First-principles data

Crystal	Space group	Case	Method	Remark	Result
ε-Bi2O3	Pccn	F on O's site, site 4c at 0.25 0.25 0.49	HSE	further charges may be stable	transition level above valence band (+1/-1) 3.18 eV; transition level below conduction band (+1/-1) 0.09 eV
Cu2HgSnSeS3	Cm	erbium atom occupying a mercury lattice site (Er_Hg)	HSE	4f levels left out	transition level above valence band (+1/0) 0.62 eV; transition level below conduction band (+1/0) 0.00 eV